Computed values

Formula & Space group & Case & Functional & Remark & Result \\
\hline
Zn$_3$HgS$_3$Se & Pm & - & PET-OMat-S+D3(BJ) (machine-learned potential) & - & Voigt–Reuss–Hill shear modulus 24.84 GPa; E$_{VRH}$ 66.16 GPa; Poisson's ratio (Voigt–Reuss–Hill average) 0.332; longitudinal wave velocity of the polycrystalline aggregate 4.249 km s⁻¹; transverse sound velocity v$_t$ of the polycrystalline aggregate 2.131 km s⁻¹; Θ$_D$ (elastic) 255.1 K \\
CdSb$_4$Te$_7$ & P$\bar{3}$m1 & - & rVV10 & doubtful & Voigt–Reuss–Hill shear modulus 16.41 GPa; E$_{VRH}$ 42.99 GPa; elastic tensor component C$_{11}$ 67.17 GPa; elastic tensor component C$_{12}$ 26.67 GPa; elastic tensor component C$_{13}$ 27.59 GPa; elastic tensor component C$_{33}$ 46.51 GPa \\
Cd$_7$SSe$_2$Te$_4$ & Cm & - & SevenNet-0 (machine-learned potential) & - & Voigt–Reuss–Hill shear modulus 10.15 GPa; E$_{VRH}$ 27.84 GPa; Poisson's ratio (Voigt–Reuss–Hill average) 0.371; longitudinal wave velocity of the polycrystalline aggregate 3.043 km s⁻¹; transverse sound velocity v$_t$ of the polycrystalline aggregate 1.376 km s⁻¹; Θ$_D$ (elastic) 144.2 K \\
Hg2ZnS3 & P3m1 & on the lattice of Cd2ZnS3 & MACE-MPA-0 (machine-learned potential) & - & Voigt–Reuss–Hill shear modulus 16.90 GPa; E$_{VRH}$ 46.26 GPa; elastic tensor component C$_{11}$ 83.77 GPa; elastic tensor component C$_{12}$ 43.92 GPa; elastic tensor component C$_{13}$ 42.39 GPa; elastic tensor component C$_{33}$ 104.1 GPa \\
chromium manganese phosphide (CrMnP$_2$) & P$\bar{3}$m1 & - & PET-OMat-S (machine-learned potential) & - & Voigt–Reuss–Hill shear modulus 86.40 GPa; E$_{VRH}$ 218.1 GPa; elastic tensor component C$_{11}$ 188.8 GPa; elastic tensor component C$_{12}$ 98.10 GPa; elastic tensor component C$_{13}$ 144.9 GPa; elastic tensor component C$_{33}$ 305.4 GPa \\
Zn$_2$GeSiN$_4$ & Pc & - & SevenNet-0 (machine-learned potential) & - & Voigt–Reuss–Hill shear modulus 92.29 GPa; E$_{VRH}$ 235.9 GPa \\
W$_2$VGeSi$_5$ & Cm & - & MACE-MPA-0 (machine-learned potential) & - & Voigt–Reuss–Hill shear modulus 154.4 GPa; E$_{VRH}$ 380.6 GPa; Poisson's ratio (Voigt–Reuss–Hill average) 0.233; longitudinal wave velocity of the polycrystalline aggregate 7.171 km s⁻¹; transverse sound velocity v$_t$ of the polycrystalline aggregate 4.233 km s⁻¹; Θ$_D$ (elastic) 586.1 K \\
B2 PdTi & Pm-3m & - & EAM (force field) & - & Voigt–Reuss–Hill shear modulus 29.67 GPa; E$_{VRH}$ 83.52 GPa; elastic tensor component C$_{11}$ 155.3 GPa; elastic tensor component C$_{12}$ 147.9 GPa; elastic tensor component C$_{44}$ 81.90 GPa; Poisson's ratio (Voigt–Reuss–Hill average) 0.407 \\
CoCu & Imma & - & PET-OMat-S (machine-learned potential) & - & Voigt–Reuss–Hill shear modulus 68.41 GPa; E$_{VRH}$ 181.0 GPa; highest Γ-point phonon frequency of the simulation cell 281.6 cm-1; energy relative to the R$\bar{3}$m ordering 17.27 meV/atom; Poisson's ratio (Voigt–Reuss–Hill average) 0.323; longitudinal wave velocity of the polycrystalline aggregate 5.398 km s⁻¹ \\
ruthenium cobalt nickel silicide (RuCo$_2$NiSi$_8$) & R3m & - & SevenNet-0 (machine-learned potential) & - & Voigt–Reuss–Hill shear modulus 13.27 GPa; E$_{VRH}$ 38.69 GPa; elastic tensor component C$_{11}$ 171.2 GPa; elastic tensor component C$_{12}$ 141.3 GPa; elastic tensor component C$_{13}$ 143.7 GPa; elastic tensor component C$_{33}$ 199.2 GPa \\
Pt-Cd compound PtCd$_2$ & Fm$\bar{3}$m & - & MACE-MPA-0 (machine-learned potential) & - & Voigt–Reuss–Hill shear modulus 14.23 GPa; E$_{VRH}$ 40.20 GPa; elastic tensor component C$_{11}$ 92.26 GPa; elastic tensor component C$_{12}$ 68.79 GPa; elastic tensor component C$_{44}$ 16.18 GPa; Poisson's ratio (Voigt–Reuss–Hill average) 0.413 \\
HfZr$_3$S$_2$Se$_6$ & Pm & - & PBE+D3(BJ) & - & Voigt–Reuss–Hill shear modulus 26.78 GPa; E$_{VRH}$ 64.71 GPa \\
Sb2SSeTe & R3m & - & PET-MAD-S 1.6+D3(BJ) (machine-learned potential) & - & Voigt–Reuss–Hill shear modulus 20.31 GPa; E$_{VRH}$ 51.54 GPa; elastic tensor component C$_{11}$ 75.24 GPa; elastic tensor component C$_{12}$ 24.56 GPa; elastic tensor component C$_{13}$ 24.14 GPa; elastic tensor component C$_{33}$ 47.11 GPa \\
ScGaN2 & P4/mmm & - & PBEsol & - & Voigt–Reuss–Hill shear modulus 142.5 GPa; E$_{VRH}$ 348.1 GPa; elastic tensor component C$_{11}$ 430.7 GPa; elastic tensor component C$_{12}$ 69.14 GPa; elastic tensor component C$_{13}$ 132.7 GPa; elastic tensor component C$_{33}$ 342.6 GPa \\
Co-Al compound CoAl$_2$ & P$\bar{3}$m1 & - & EAM (force field) & doubtful: it relaxed to a cell whose proportions differ from the given one's by over 8% & Voigt–Reuss–Hill shear modulus 43.66 GPa; E$_{VRH}$ 113.3 GPa; elastic tensor component C$_{11}$ 156.2 GPa; elastic tensor component C$_{12}$ 65.03 GPa; elastic tensor component C$_{13}$ 57.62 GPa; elastic tensor component C$_{33}$ 168.6 GPa \\
hafnium tungsten molybdenum nitride (HfW$_2$MoN$_2$) & P4mm & - & SevenNet-0 (machine-learned potential) & - & Voigt–Reuss–Hill shear modulus 81.82 GPa; E$_{VRH}$ 223.2 GPa; elastic tensor component C$_{11}$ 335.8 GPa; elastic tensor component C$_{12}$ 245.4 GPa; elastic tensor component C$_{13}$ 220.2 GPa; elastic tensor component C$_{33}$ 423.7 GPa \\